Calculated properties

With HSE06+D3, we obtain for a freestanding sheet of Cl₂Ti in C2/m (layer number N = 1) a calculated band gap of 1.03 eV.

Calculations on La2Ni3PtSi4 in P-4m2 with r2SCAN+rVV10 yield a volume of 16.4 Å³ per atom.

With DFT-HSE06, we obtain for the (0 0 1) surface plane of GdLuO₃ in Pnma (5.6-Å-thick slab) a calculated band gap of 4.14 eV.

Calculations on the neutral O vacancy (site 4 of 6) in a sheet of BiHO₆Se₂ (supercell of 30 atoms) with HISS (remark: doubtful) yield an ionization potential of 6.05 eV.

With DFT-PBEsol, we obtain for Sc4Ni2ZnGa in R-3m an elastic constant C33 of 173.3 GPa, an elastic constant C44 of 40.42 GPa, a Poisson's ratio (Hill average) of 0.313, a longitudinal speed of sound in a polycrystal of 5.453 km/s, a transverse speed of sound in a polycrystal of 2.845 km/s and an elastic Debye temperature of 371.1 K.

Calculations on a neutral Si interstitial in As₂Rb₂Si in Ibam (supercell of 30 atoms) with DFT (LDA) yield a calculated widest gap near the Fermi level of 0.854 eV and a calculated gap between filled and empty levels of 0.854 eV.

With DFT-PBEsol, we obtain for the (112̄0) surface plane of F₆IrK in R3̄m (11.4-Å-thick slab) a work function of 6.98 eV.

Calculations on Mn substituting for Cr in YCr2O6 in P-31m (1 in 6) with vdW-DF (remark: doubtful: it includes the strain energy of another functional's geometry) yield a substitution energy of 0.58 eV.

Calculations on the (101̄0) surface plane of IrRu₃ in P6₃/mmc (9.3-Å-thick slab) with DFT-PBEsol (remark: doubtful) yield a density of states within about 0.2 eV of the Fermi level of 1.391 states/eV per atom.

Calculations on an Ir substitutional on Si in β-cristobalite O₂Si in I4̄2d (site fraction 1/16) with GW (G0W0@r2SCAN) (remark: doubtful) yield a calculated widest gap near the Fermi level of 4.431 eV. In the lab, undoped O2Si (quartz, P3121) shows a band gap of 9.0 eV (approximate).

Calculations on the neutral Co vacancy (site 2 of 2) in Al₅Co₄Pt in P4/mmm (40-atom supercell, referenced to the pure elements) with DFT-r2SCAN yield a defect formation energy of 1.32 eV.

Calculations on the neutral O vacancy (3-fold site) in BaNiO₈Se₂ in R3̄ (supercell of 36 atoms) with DFT-PBEsol yield a net spin moment of the cell of 6 μB and a largest spin moment on one atom of 1.577 μB.